Simulation summary

- rhombohedral ordered Cd0.75Hg0.25Te (R3m, rhombohedral), point defect As_Te (site 2 of 4), 25% As substitution: PBE a-axis length 4.572 Å, cell parameter along the c axis 45.57 Å, mean dopant-site bond length (CN = 4) 2.697 Å, lattice volume change on a per-atom basis -5.585 %
- rhombohedral ordered AlAs0.5Sb0.5 (R3m, rhombohedral), point defect Sn_Al (next to 3 As and 1 Sb), 1 out of 14: PBE a-axis length 4.277 Å, cell parameter along the c axis 20.78 Å, mean dopant-site bond length (CN = 4) 2.821 Å, lattice volume change on a per-atom basis 2.288 %
- Sn5Si3 (Cm), C substituting for Sn (site 5 of 5), 20% C: r2SCAN a-axis length 15.17 Å, b lattice parameter 4.072 Å, cell parameter along the c axis 7.064 Å, mean dopant-site bond length (CN = 4) 2.326 Å, lattice volume change on a per-atom basis -16.70 %
- triclinic ordered Si1.75Ge1.25N4 (P1, triclinic): PBEsol a-axis length 5.761 Å, b lattice parameter 7.938 Å, cell parameter along the c axis 7.969 Å
- orthorhombic Mn2RuPtP2 (Pmn2_1, orthorhombic), point defect Co_Mn (3-fold site), 25% Co substitution: PBEsol a-axis length 3.575 Å, b lattice parameter 6.050 Å, cell parameter along the c axis 7.193 Å, mean dopant-site bond length (CN = 3) 2.286 Å, lattice volume change on a per-atom basis -0.867 %
- tetragonal TaVTe8 (P422, tetragonal): PBE a-axis length 6.554 Å, cell parameter along the c axis 6.897 Å, density ρ 7.022 g/cm³, average nearest-neighbor distance 2.840 Å, Te–neighbour distance averaged over the 5 closest atoms 3.034 Å
- HfSiO4 (I41/amd): PBE a-axis length 6.621 Å, cell parameter along the c axis 6.006 Å; vs experiment: a = 6.573, c = 5.964 Å (hafnon)
- orthorhombic ordered AlP0.25As0.75 (Amm2, orthorhombic), point defect Te_P, 1 out of 8: PBEsol a-axis length 3.991 Å, b lattice parameter 7.980 Å, cell parameter along the c axis 11.26 Å, mean dopant-site bond length (CN = 4) 2.694 Å, lattice volume change on a per-atom basis 0.857 %